Within r²SCAN+rVV10//rev-vdW-DF2, SiBr2I2 on Si-terminated hexagonal MoSi2(10-11) (remark: the same calculation in rev-vdW-DF2 missed its lab check on binding energies) is found to have a ΔG_ads (harmonic approximation, 200 °C, 10 Pa) of 0.69 eV, a ΔG_ads (harmonic approximation, 300 °C, 10 Pa) of 0.97 eV and a ΔG_ads (harmonic approximation, 400 °C, 10 Pa) of 1.24 eV.
Within r²SCAN+rVV10//rev-vdW-DF2, AlHBr2 adsorbed on Al/Sc-terminated Al3Sc(111) (remark: the same calculation in rev-vdW-DF2 missed its lab check on binding energies; some starts fell apart, so it may be short-lived) is found to have a ΔG_ads (harmonic approximation, 200 °C, 10 Pa) of -0.73 eV, a ΔG_ads (harmonic approximation, 300 °C, 10 Pa) of -0.48 eV and a ΔG_ads (harmonic approximation, 400 °C, 10 Pa) of -0.24 eV.